Computed values

According to LDA+SOC, the (0 0 1) surface plane of bcc In (7.4-Å-thick slab) (remark: doubtful) has a work function of 4.31 eV. When In (I4/mmm) is measured, the work function is 4.09 eV (polycrystal, photoelectric effect).
According to GGA-PBE, the (1 0 0) surface plane of tetragonal TiNbO$_{4}$ (No. 119) (5.9-Å-thick slab) has a work function of 3.69 eV.
At the GGA-PBE level, the (001) surface of CsSeO4 (I41/amd) (14.6 Å film) shows a work function of 7.32 eV.
According to revPBE, the (11$\bar{2}$0) surface plane of hexagonal ZrMoN$_{2}$ (No. 187) (3.7-Å-thick slab) has a work function of 2.59 eV.
According to GGA-PBE, the (0 0 1) surface plane of fcc Pd (5.8-Å-thick slab) has a work function of 5.11 eV. As measured, Pd (Fm-3m) has a work function of 5.12 eV (given as minus the chemical potential of the bulk metal).
At the GGA-PBEsol level, the (1 1 0) surface plane of tetragonal TiVCN (No. 123) (4.1-Å-thick slab) shows a work function of 3.34 eV.
At the HSE level, the (1 1 0) surface plane of tetragonal RuAl$_{2}$ (No. 139) (17.8-Å-thick slab) shows a work function of 4.39 eV.
According to PBEsol+SOC, the (001) surface of WGeSi (Cmcm) (11.5 Å film) has a work function of 4.43 eV.
According to GGA-PBEsol, the (010) surface of Th2SiGe (Pmc21) (11.7 Å film) has a work function of 3.45 eV.
At the PBEsol+D3 level, the (100) surface of Ga3PSb2 (I-4m2) (6.3 Å film) (remark: doubtful) shows a work function of 4.65 eV.
According to GGA-PBE, the (100) surface of CaCu2Si2 (I4/mmm) (6.1 Å film) has a work function of 4.09 eV.
At the GGA-PBE level, the (1 0 0) surface plane of orthorhombic TaW (No. 65) (8.1-Å-thick slab) shows a work function of 3.97 eV.
According to GGA-PBE, a (001) film of TiAl$_{4}$ (thickness ≈ 10 Å, indexed as {310} in the underlying cubic cell, Ni substituted for the outermost Al) has a work function of 4.60 eV.
At the GGA-PBE level, the (1 1 0) surface plane of cubic TiSi (No. 225) (5.4-Å-thick slab) shows a work function of 4.46 eV.
At the LDA level, a sheet of TaSnS2Se2 (P2/m) (1 layer) shows a work function of 5.59 eV.
According to GGA-PBEsol, the (1 1 0) surface plane of cubic MnFePtGa (No. 216) (8.5-Å-thick slab) has a work function of 4.59 eV.
At the GGA-PBE level, the (1 0 0) surface plane of D023-ZrGa$_{3}$ (10.0-Å-thick slab) shows a work function of 4.00 eV.
According to GGA-PBEsol, the (0 0 1) surface plane of orthorhombic NbW$_{2}$Si$_{6}$ (No. 69) (6.8-Å-thick slab) has a work function of 4.53 eV.
According to WC, a sheet of trigonal Zr$_{3}$SnS$_{8}$ (No. 164) (3-layer-thick film) (remark: doubtful) has a work function of 6.49 eV.
According to LDA, the (11$\bar{2}$0) surface plane of hexagonal WP (No. 187) (9.6-Å-thick slab) has a work function of 4.97 eV.
At the revPBE level, the (11-20) surface of sudburyite (PdSb) (P63/mmc) (4.1 Å film) shows a work function of 4.04 eV.
According to GGA-PBE, As$_\text{Se}$ (10-fold site) in a sheet of PdTa$_{2}$S$_{4}$Se$_{2}$ (25% As doping) (remark: doubtful) has a work function of 5.07 eV.
At the LDA level, the (0 0 1) surface plane of rock salt TiN (No. 225) (4.2-Å-thick slab) shows a work function of 3.05 eV. Measurements on TiN (Fm-3m) find a work function of 3.75 eV.
At the GGA-PBE level, the (1 0 0) surface plane of tetragonal SnMgO$_{2}$ (No. 129) (4.7-Å-thick slab) shows a work function of 4.42 eV.
According to GGA-PBEsol, a sheet of ordered Hf$_{0.5}$Zr$_{0.5}$SeTe$_{0.75}$S$_{0.25}$ has a work function of 5.01 eV.
At the GGA-PBE level, a (110) film of FePt (about 8 Å thick) shows a work function of 4.96 eV.
At the GGA-PBE level, a sheet of PdTiMoS6 (Cm) (2 layers) (remark: doubtful) shows a work function of 5.65 eV.
According to r²SCAN, a sheet of MoNbS4 has a work function of 6.20 eV.
According to r²SCAN, a sheet of orthorhombic MoVS$_{4}$ (No. 51) (3-layer-thick film) has a work function of 6.13 eV.
According to LDA, the (1 1 0) surface plane of tetragonal Ti$_{2}$HfCN$_{2}$ (No. 139) (8.9-Å-thick slab) has a work function of 3.43 eV.
According to LDA, the (11$\bar{2}$0) surface plane of hexagonal NiAg (No. 187) (5.4-Å-thick slab) has a work function of 4.74 eV.
According to GGA-PBE, the (100) surface of Na4PdPtAs4 (C2/m) (6.8 Å film) has a work function of 2.31 eV.